Compound, Symmetry, Theory, Result
LaSiAs₃, Pna2₁, r²SCAN, computed smallest direct gap 0.51 eV
MoTlLiO₄, Cm, HSE06, computed smallest direct gap 5.06 eV; computed SOC-corrected band gap 4.57 eV; computed spin-orbit-corrected direct band-gap energy 4.99 eV